Calculated properties

AM05 predicts that cubic CrMn$_{4}$W (F-43m) has an average DOS within approximately ±0.4 eV of the Fermi level of 1.370 states/eV per atom.
DFT-r2SCAN gives a neutral vacancy on the In sublattice (VIn) in tetragonal Au$_{7}$In$_{2}$MnSb$_{2}$ (I4/mmm) (simulation box of 24 atoms) (remark: not the ground state) an average DOS within approximately ±0.4 eV of the Fermi level of 0.399 states/eV per atom, an electron spin polarization in an energy window around E$_{F}$ of -2.82 %, a cell spin magnetic moment of 9.333 μB and a maximum atom-resolved spin moment of 4.461 μB.
DFT (LDA) predicts that tetragonal Au$_{2}$LiO$_{4}$P (I-4) has an average DOS within approximately ±0.4 eV of the Fermi level of 0.458 states/eV per atom.
DFT (LDA) predicts that orthorhombic Ru$_{5}$Si$_{3}$ (Pbam) has an average DOS within approximately ±0.4 eV of the Fermi level of 0.804 states/eV per atom.
DFT-PBEsol gives tetragonal Co$_{4}$Ga$_{3}$Hf (P4/mmm) an average DOS within approximately ±0.4 eV of the Fermi level of 0.677 states/eV per atom.
DFT (LDA) gives substitutional Bi on the Ge site (BiGe) in tetragonal GePt$_{2}$ (I4/mmm) (1/8 substitution) an average DOS within approximately ±0.4 eV of the Fermi level of 0.288 states/eV per atom.
DFT-r2SCAN predicts that a neutral vacancy on the Ti sublattice (VTi) in tetragonal NbTi$_{2}$Zn (I4/mmm) (simulation box of 36 atoms) has an average DOS within approximately ±0.4 eV of the Fermi level of 0.934 states/eV per atom.
DFT-HSE06 gives substitutional Zn on the Ga site (ZnGa) (6-fold site) in rhombohedral AlGa$_{8}$Ni$_{6}$ (R-3) (1/16 substitution) an average DOS within approximately ±0.4 eV of the Fermi level of 0.219 states/eV per atom.
DFT-r2SCAN gives a neutral Sc vacancy (site 2 of 4) in Sc3ZrO (Cm) (30-atom cell) an average DOS within approximately ±0.4 eV of the Fermi level of 0.986 states/eV per atom.
DFT-HSE06 gives rhombohedral C$_{7}$Ta$_{5}$V$_{2}$ (R-3m) an average DOS within approximately ±0.4 eV of the Fermi level of 0.289 states/eV per atom.
DFT-HSE06 predicts that monoclinic Nb$_{5}$P$_{8}$Ta$_{3}$ (Cm) has an average DOS within approximately ±0.4 eV of the Fermi level of 0.130 states/eV per atom.
DFT-PBEsol predicts that a neutral vacancy on the Pd sublattice (VPd) in cubic Au$_{7}$Pd (Fm-3m) (simulation box of 32 atoms) has an average DOS within approximately ±0.4 eV of the Fermi level of 0.294 states/eV per atom.
TM predicts that orthorhombic Ca$_{2}$Ga$_{4}$IrPd$_{3}$ (C222) has an average DOS within approximately ±0.4 eV of the Fermi level of 0.428 states/eV per atom.
HSE12 gives cubic Al$_{4}$NbZr (F-43m) an average DOS within approximately ±0.4 eV of the Fermi level of 0.306 states/eV per atom.
DFT-PBEsol gives Pd substituting for Nb in Nb3S4 (P63/m) (1 in 12) an average DOS within approximately ±0.4 eV of the Fermi level of 0.406 states/eV per atom.
HISS predicts that substitutional Mn on the Sb site (MnSb) in hexagonal S$_{3}$SbSc$_{4}$ (P6$_{3}$/mmc) (1/6 substitution) has an average DOS within approximately ±0.4 eV of the Fermi level of 0.363 states/eV per atom, an electron spin polarization in an energy window around E$_{F}$ of 0.29 %, a cell spin magnetic moment of 4.59 μB and a maximum atom-resolved spin moment of 4.804 μB.